Calculated properties

1. baddeleyite-type hafnia, substitutional S on the O site next to an O-site vacancy, charge 0, on the O site with 3 Hf at 2.04 to 2.14 Å, atom: O with 4 Hf at 2.09 to 2.25 Å, 3.1 Å from the defect: HSE06 ΔSCF on r2SCAN geometries (remark: such values missed their lab check) O 1s BE shift referenced to the same crystallographic site in the pristine host 0.23 eV, O 1s XPS chemical shift vs. the mean of all oxygen sites in the defect-free crystal 0.49 eV
2. Q³ α-cristobalite SiO2(101) surface (4.9 SiOH nm⁻²), band of the Si-O stretch of OH bonded to Hf and Si (mixed with the motion of the slab's own bonds; one mode per cell) at the reacting site before the step Hf-O-H* + SiCl4 → Hf-O-SiCl3* + HCl (earlier: HfCl4 binds at O-H and loses Cl as HCl, then H2O replaces the grafted group's Cl with OH, releasing HCl (three times)), 1.6 nm² surface cell: r2SCAN+rVV10 (remark: not checked against measurements) I_IR per cell (E ⊥ surface) 33 km/mol
3. ZrNiP2 [P4/nmm], r2SCAN structure: HSE06 + Boltzmann transport with a constant relaxation time (remark: the same calculation in r2SCAN missed its lab check on Hall coefficients for a constant mean free path; a component's sign depends on the scattering that is assumed; so anisotropic that a polycrystal's value can lie far from the mean) low-field Hall coefficient R_0 for H ∥ a at T = 295 K -2.73 ×10⁻¹⁰ m³/C, ordinary part of the weak-field Hall coefficient at 295 K for H//c (R_H < 0 if electron-like) -2.39 ×10⁻¹⁰ m³/C, direction-averaged ordinary low-field Hall coefficient R_H at 295 K (negative for electrons) -2.62 ×10⁻¹⁰ m³/C
4. Si at the Σ5 (210)[001] symmetric tilt grain boundary in bcc W, substituting for W 1.1 Å from the boundary plane, one solute atom per 0.90 nm²: r2SCAN meta-GGA (remark: this method missed its lab check) E_seg vs. substitutional solute in bulk W (E_seg < 0: segregation favored) -0.86 eV
5. Sn(iPr)(NMe2)3 adsorbed on hydroxylated α-Al2O3(0001), with 15.3 bridging OH per nm², coverage 0.73 × 10¹⁴ cm⁻², molecular state: r2SCAN+rVV10 shortest O-H···N hydrogen bond length, from surface H to acceptor N 1.88 Å, largest Δd(Sn-N) on adsorption 0.046 Å, largest Δd(Sn-C) on adsorption 0.019 Å, largest Δd(C-N) on adsorption 0.017 Å
6. diffusion of the interstitial Cu along the Σ13 (510)[001] symmetric tilt grain boundary in rock-salt TiN: RPBE (remark: not checked against measurements) [001] migration barrier 0.41 eV
7. gallium nitride, substitutional F on the N site next to substitutional F on the N site, charge +2, atom: F with 3 Ga at 2.03 to 2.11 Å, 1 N at 2.51 Å and 1 F at 2.53 Å, part of the defect: r2SCAN meta-GGA F Bader charge q (ground state) -0.83 e
8. one extra Cu atom in carbon-doped silicon oxide (SiCOH) with a 1:3 methyl-to-Si ratio, charge state 0, ground-state site in each structural model, averaged over models: r2SCAN meta-GGA (remark: not checked against measurements; the glass is a bond-switching model) incorporation energy with respect to bulk Cu 3.48 eV, solution energy relative to an isolated Cu atom -0.42 eV
9. gas-phase dissociative electron attachment e⁻ + MoCpMe(CO) → MoMe(CO)⁻ + Cp: B2GP-PLYP-D3(BJ)//ωB97X-D3(BJ) (remark: not checked against measurements; a ground state's spin is unsure) thermodynamic threshold energy at 0 K 3.42 eV
10. a 4-atom Zn cluster on monolayer WSe2, lowest form found, unreacted with the surface: DFT (PBEsol) (remark: the same calculation in r2SCAN+rVV10 missed its lab check) island binding energy per atom with respect to well-separated adatoms (> 0 if bound) 0.34 eV, detachment energy of one atom to an isolated adatom 0.51 eV, formation energy per atom relative to the bulk metal 1.11 eV, mean adsorption energy per atom relative to free atoms (positive = exothermic) 0.48 eV, E_2 + E_2 − E_N (adsorbed clusters, N the total number of atoms) 0.85 eV
11. tungsten disilicide(211) slab [I4/mmm], outer planes as cut: Si/Si/W/Si at depths of 0.0/0.5/0.9/1.4 Å, axes: 3.2 × 3.2 × 7.9 Å: RPBE//rev-vdW-DF2 (remark: not checked against measurements) surface energy γ (at mid-range chemical potentials) 2.2 J/m2
12. AlN (10-10) surface, bare before adsorption, with 13.0 × 10¹⁴ H atoms/cm² adsorbed, 0.93 nm² supercell: rev-vdW-DF2//r2SCAN+rVV10 ΔV_vac relative to the unmodified surface, referenced to the bulk-like potential in the slab interior 0.99 eV
13. low-density non-crystalline InGaZnO4 (mass density 5.53 g/cm³), O atom (bonded to 3 In and 1 Zn; 3.10 Å from the defect) at an O vacancy holding two H (charge +2; as one H on metal and a hydroxyl; the missing O was bonded to 2 In, 1 Ga and 1 Zn; nearest metals Ga at 1.7 Å, Zn at 2.0 Å, In at 2.6 Å, In at 2.9 Å and Ga at 3.1 Å): LAK on r2SCAN geometries (remark: such values missed their lab check; a learned potential made the glass) electric quadrupole coupling constant C_Q of the O-17 nucleus -2.01 MHz
14. amorphous InGaO_x (In/Ga = 2/1), O atom (bonded to 3 In; 2.26 Å from the defect) at an O vacancy (charge +2; the missing O was bonded to 3 In and 1 Ga; nearest metals Ga at 2.1 Å, In at 2.2 Å, In at 2.6 Å, In at 2.6 Å and Ga at 3.3 Å): r2SCAN meta-GGA (remark: not checked against measurements; a learned potential made the glass; without the cell's charged background, about 0.2 eV higher per unit of positive charge; with the core hole its sign may differ) initial-state O 1s core-level shift (CLS) from the mean O binding energy in the defect-free film -0.02 eV, O 1s binding energy shift in the initial-state approximation, relative to the same atom without the defect 0.55 eV
15. CH3CH2CH2CH3 adsorbed on the Si-terminated CoSi2(111) surface: rev-vdW-DF2 d_C–C of the adsorbed species 1.53 Å
16. silicon, substitutional Pt dopant, net charge: +1, unpaired electrons: 1, free-carrier scattering omitted: PBEsol (partly with r2SCAN force constants) + T-matrix and Boltzmann transport (remark: the same calculation in r2SCAN missed its lab check on dopants that give free carriers; leaves out scattering by the defect's spin or reorientation; rough, as its electronic state depends on the k-points) lattice contribution to the thermal conductivity at 300 K with 1 × 10¹⁷ defects per cm³ 128 W m-1 K-1, lattice component of the thermal conductivity at 300 K with 1 × 10¹⁸ defects per cm³ 114 W m-1 K-1, lattice thermal conductivity (LTC) with 1 × 10^19 defects/cm^3 at T = 300 K 81.6 W m-1 K-1, phonon thermal conductivity at 300 K and a defect density of 1 × 10²⁰ cm⁻³ 37.3 W m-1 K-1